We ran DD-PBE0 on HSE06 geometries on a C-on-Si antisite defect paired with Si-site Mg (CSi–MgSi) in 4H-silicon carbide (4H polytype, charge 0, spin 1, on the hexagonal site of Si and the quasi-cubic site of Si, about C1 symmetry) (remark: such values missed their lab check; the ground state is unsure; not corrected for spin contamination) and found that its zero-field splitting D (spin-spin part only) is 1174 MHz and its size of the zero-field splitting E (spin-spin part only) is 231 MHz.

We ran RPBE on rescaled r2SCAN geometries on one F atom captured by the N monovacancy in Ti2CN in I4_1/amd (F next to 6 Ti) (remark: not checked against measurements; the lowest interstitial has a host atom off its site, which may take a high barrier to reach; in the undisturbed crystal it would dissolve less, bind to vacancies much more strongly and perhaps move faster) and found that its binding energy of interstitial F to the vacancy (positive if they attract, without zero-point energy) is 4.38 eV and its binding energy of interstitial F to the vacancy (positive if they attract, with zero-point energy from r2SCAN) is 4.39 eV.

We ran DD-PBE0 on HSE06 geometries on Al-site Sc paired with Al-site Zr (ScAl–ZrAl) in aluminum nitride (charge -1, spin 1, about Cs symmetry, nucleus: Al with 4 N at 1.87 to 1.88 Å, 2.89 Å from the atom with the most spin, mean of 2 alike) (remark: the isotropic part lacks core polarization) and found that its isotropic ²⁷Al hyperfine coupling a is 3.60 MHz and its axial ²⁷Al hyperfine coupling b (A∥ = a + 2b) is 0.79 MHz.

When Pb on La's site in cubic La2O3 in Ia-3 (on the 8a site with 6 O neighbours at a mean 2.45 Å) is calculated with DFT-r2SCAN, the unpaired electrons (charge +1) is 0.0, the unpaired electrons (charge -1) is 0.0, the unpaired electrons (charge -2) is 1, the unpaired electrons (charge -3) is 0.0 and the local moment on the Pb atom (charge -2, in its PAW sphere) is 0.19 μB.

When a wurtzite AlN(0001) film sandwiched between two Al(111) electrodes under short-circuit boundary conditions (8 cation planes thick, fcc Al strained to fit the film, abrupt single-domain model, polarized from bottom to top, with one N vacancy in the layer of cation plane 5 from the bottom, one per 58 Å², neutral cell, planes counted from the interface that the polarization points away from) is calculated with r2SCAN+rVV10 (remark: not checked against measurements; an electrode reconstructed), the density of states at the Fermi level in cation plane 1 is 0.0036 per eV per cation, the density of states at the Fermi level in cation plane 2 is 0.00035 per eV per cation, the density of states at the Fermi level in cation plane 3 is 4.1e-05 per eV per cation, the density of states at the Fermi level in cation plane 4 is 1.9e-05 per eV per cation, the density of states at the Fermi level in cation plane 5 is 7.6e-05 per eV per cation and the density of states at the Fermi level in cation plane 6 is 0.00037 per eV per cation.

We ran HSE06 ΔSCF on r2SCAN geometries on an O atom (neighbours Zn at 1.96 Å (which has 3 O), Ga at 2.03 Å (3 O), In at 2.13 Å (5 O), Zn at 2.19 Å (4 O); 2.96 Å from the defect) at an O vacancy (charge 0; the missing O was bonded to 2 In, 1 Ga and 1 Zn; nearest metals Ga at 1.6 Å, In at 1.9 Å, Zn at 2.3 Å, In at 2.7 Å and Ga at 3.0 Å) in a-InGaZnO (In:Ga:Zn = 1:1:2) (remark: not checked against measurements; a learned potential made the glass; includes a lasting rearrangement of the glass) and found that its core-level O 1s binding-energy shift (relative to its element's mean in the defect-free film) is 0.10 eV.

When Y on Sn's site in rutile SnO2 in P42/mnm (charge 0, spin 1/2, about Cs symmetry, nucleus: Sn with 6 O at 2.03 to 2.08 Å, 4.96 Å from the atom with the most spin, mean of 2 alike) is calculated with DFT-HSE06 (remark: the isotropic part lacks core polarization), the isotropic ¹¹⁹Sn hyperfine coupling a is 12.4 MHz and the axial ¹¹⁹Sn hyperfine coupling b (A∥ = a + 2b) is -0.70 MHz.

We ran harmonic transition-state theory on rev-vdW-DF2 on the reaction Co(tmeda)Cl2* → Co(CH3N(CH2)CH2CH2N(CH3)CH3)Cl2* + H* on Si-terminated CoSi2(111) precovered with 8.1 Cl per nm² (1.49 nm² cell, tmeda: tetramethylethylenediamine) (remark: this method missed its lab check on clean surfaces' barriers; the barrier may be far too high, as the path may not begin at the reactant's lowest pose; the surface itself rearranges; may be too fast, as any rise to the separated fragments isn't counted) and found that its log10 of the reaction probability per collision from the gas (300 °C, if the layer doesn't block it) is -19.1.